DFT results

crystal & case & method & remark & result \\
\hline
amorphous InGaZnO₄ generated with a cooling rate of 3 K/ps & O atom (bonded to 2 In, 1 Ga and 1 Zn; 3.45 Å from the defect) at interstitial H (charge -1; as H on metal; nearest metals Zn at 1.6 Å, Zn at 1.8 Å, Ga at 2.8 Å, Ga at 3.0 Å and In at 3.1 Å) & LAK on r²SCAN geometries & such values missed their lab check; a learned potential made the glass; usually not the lowest form at this charge & nuclear quadrupole coupling constant C_Q of ¹⁷O 2.24 MHz \\
amorphous indium gallium zinc oxide with an atomic ratio of In:Ga:Zn = 4:2:3 & O atom (neighbours Zn at 1.86 Å (which has 4 O), Zn at 1.88 Å (4 O), In at 2.05 Å (5 O); 2.45 Å from the defect) at interstitial H (charge -1; as H on metal; nearest metals In at 1.9 Å, In at 2.1 Å, In at 3.0 Å, Zn at 3.3 Å and Ga at 3.6 Å) & DFT (r2SCAN) & such values missed their lab check; a learned potential made the glass; usually not the lowest form at this charge & nuclear quadrupole coupling constant C_Q of ¹⁷O 5.12 MHz; quadrupole asymmetry parameter η 0.33 \\
amorphous indium gallium zinc oxide with an atomic ratio of In:Ga:Zn = 1:3:2 & O atom (bonded to 3 Ga; 3.73 Å from the defect) at interstitial H (charge +1; as a hydroxyl; nearest metals Ga at 2.5 Å, In at 2.6 Å, Zn at 2.7 Å, Ga at 2.9 Å and Ga at 3.3 Å) & DFT (r2SCAN) & such values missed their lab check; a learned potential made the glass & nuclear quadrupole coupling constant C_Q of ¹⁷O 5.05 MHz; quadrupole asymmetry parameter η 0.27 \\
amorphous In-Ga-Zn oxide (In:Ga:Zn = 1:2:1) & O atom (bonded to 1 In and 2 Ga at 1.85 to 2.14 Å), defect-free, quenched sample 1 & LAK on r²SCAN geometries & such values missed their lab check; a learned potential made the glass & nuclear quadrupole coupling constant C_Q of ¹⁷O 5.66 MHz \\
amorphous In2O3 & O atom (bonded to 3 In; 3.85 Å from the defect) at an O vacancy (charge 0; the missing O was bonded to 4 In; nearest metals In at 1.8 Å, In at 2.0 Å, In at 2.6 Å, In at 3.0 Å and In at 3.7 Å) & HSE06 on r²SCAN geometries & such values missed their lab check; a learned potential made the glass; it may ionize in a larger cell & nuclear quadrupole coupling constant C_Q of ¹⁷O 5.24 MHz \\
amorphous indium gallium zinc oxide with an atomic ratio of In:Ga:Zn = 5:1:6 & O atom (bonded to 2 In and 2 Zn; 3.38 Å from the defect) at an O vacancy holding two H (charge 0; as two H on metals; the missing O was bonded to 1 In, 1 Ga and 1 Zn; nearest metals Zn at 1.9 Å, Ga at 1.9 Å, In at 2.3 Å, Zn at 3.4 Å and Zn at 3.5 Å) & DFT (r2SCAN) & such values missed their lab check; a learned potential made the glass; the sign means little, as η is near 1 & nuclear quadrupole coupling constant C_Q of ¹⁷O 3.43 MHz; quadrupole asymmetry parameter η 0.93 \\
amorphous indium gallium zinc oxide with an atomic ratio of In:Ga:Zn = 3:1:1 & O atom (bonded to 3 In and 1 Ga at 1.85 to 2.43 Å), non-defective cell, melt-quench realization 1 & HSE06 on r²SCAN geometries & such values missed their lab check; a learned potential made the glass & nuclear quadrupole coupling constant C_Q of ¹⁷O 3.06 MHz \\
a-InZnO (In:Zn = 1:1) & O atom (bonded to 4 In; 3.80 Å from the defect) at interstitial H (charge +1; as a hydroxyl; nearest metals Zn at 2.4 Å, In at 2.5 Å, Zn at 2.6 Å, In at 2.6 Å and In at 2.7 Å) & DFT (r2SCAN) & such values missed their lab check; a learned potential made the glass & nuclear quadrupole coupling constant C_Q of ¹⁷O 1.55 MHz; quadrupole asymmetry parameter η 0.54 \\
amorphous In-Ga oxide (In:Ga = 2:1) & O atom (bonded to 3 In; 2.85 Å from the defect) at an O vacancy (charge 0; the missing O was bonded to 1 In and 2 Ga; nearest metals Ga at 2.0 Å, In at 2.1 Å, Ga at 2.3 Å, In at 2.4 Å and In at 3.2 Å) & HSE06 on r²SCAN geometries & such values missed their lab check; a learned potential made the glass & nuclear quadrupole coupling constant C_Q of ¹⁷O -2.27 MHz \\
a-InZnO (In:Zn = 1:3) & O atom (bonded to 1 In and 3 Zn; 3.27 Å from the defect) at an O vacancy holding two H (charge +2; as one H on metal and a hydroxyl; the missing O was bonded to 1 In and 3 Zn; nearest metals Zn at 1.9 Å, Zn at 1.9 Å, In at 2.4 Å, Zn at 2.5 Å and Zn at 3.0 Å) & HSE06 on r²SCAN geometries & such values missed their lab check; a learned potential made the glass & nuclear quadrupole coupling constant C_Q of ¹⁷O 3.88 MHz \\
amorphous Ga-Zn oxide (Ga:Zn = 1:5) & O atom (bonded to 1 Ga and 3 Zn; 3.68 Å from the defect) at interstitial H (charge +1; as a hydroxyl; nearest metals Zn at 2.4 Å, Zn at 2.4 Å, Zn at 2.6 Å, Zn at 2.8 Å and Zn at 2.8 Å) & DFT (r2SCAN) & such values missed their lab check; a learned potential made the glass; includes a lasting rearrangement of the glass & nuclear quadrupole coupling constant C_Q of ¹⁷O 3.25 MHz; quadrupole asymmetry parameter η 0.29 \\
amorphous indium gallium zinc oxide with an atomic ratio of In:Ga:Zn = 2:1:1 & O atom (bonded to 2 In and 1 Ga; 3.39 Å from the defect) at an O vacancy (charge 0; the missing O was bonded to 3 In and 1 Ga; nearest metals In at 1.8 Å, Ga at 1.9 Å, In at 2.6 Å, In at 3.4 Å and In at 3.6 Å) & DFT (r2SCAN) & such values missed their lab check; a learned potential made the glass & nuclear quadrupole coupling constant C_Q of ¹⁷O 4.65 MHz; quadrupole asymmetry parameter η 0.56 \\
a-GaZnO (Ga:Zn = 1:2) & O atom (bonded to 1 Ga and 3 Zn; 2.80 Å from the defect) at an O vacancy holding one H (charge -1; as H on metal; the missing O was bonded to 2 Ga and 1 Zn; nearest metals Zn at 1.6 Å, Ga at 1.8 Å, Zn at 3.0 Å, Ga at 3.2 Å and Zn at 3.3 Å) & HSE06 on r²SCAN geometries & such values missed their lab check; a learned potential made the glass; metals trap two of the electrons, and in HSE06 such forms are almost never as stable as charge +1 & nuclear quadrupole coupling constant C_Q of ¹⁷O -2.18 MHz \\
amorphous In-Ga oxide (In:Ga = 3:1) & O atom (bonded to 3 In; 2.58 Å from the defect) at interstitial H (charge -1; as H on metal; nearest metals In at 1.8 Å, In at 2.2 Å, In at 2.5 Å, In at 3.0 Å and In at 3.1 Å) & DFT (r2SCAN) & such values missed their lab check; a learned potential made the glass; usually not the lowest form at this charge & nuclear quadrupole coupling constant C_Q of ¹⁷O 4.53 MHz; quadrupole asymmetry parameter η 0.18 \\